First-principles data

Compound; Symmetry; Case; Functional; Remark; Magnetic moment [μB per atom]
Mn₂FeCoAl₈; No. 139; -; MS0; -; 0.27
TiPdTe₄; No. 164; in the PtPdTe₄ lattice; LDA; -; 0.00
MnPtNi4; P2/m; -; r²SCAN+rVV10; -; 1.16
Fe₆Co₄NiPd; No. 12; -; rVV10; -; 1.99
CrTiSi₃C₅; No. 156; (0001) biaxial strain, ε∥ = +1%, ε⊥ = 0; LDA; -; 0.20
MnRhF₆; No. 148; -; r2SCAN; not the ground state; 0.50
Ce₂BiO₂; No. 139; -; WC; -; 0.21
CaFe₂Al₃; No. 123; +3.38% shear, axes [110] and [001]; r²SCAN+SOC; -; 0.76
Co₃Ge; No. 221; -; HLE17; -; 1.17
Ni₄MnGe₃; No. 229; -; HSE06; not the ground state; 0.58
RhCu; P4/mmm; -; LDA; -; 0.00
MoAu5; Cmmm; -; PBEsol; not the ground state; 0.29
L12 Fe₃Ga; -; under biaxial strain of +2% in the (001) plane; HSE06; -; 2.13
TiCrSn₂O₈; No. 71; -; PBEsol; -; 0.17
TiV₂MoO₆; No. 146; -; LDA+U; doubtful; 0.20
V4FeNi; P4/mmm; -; r2SCAN; doubtful; 0.29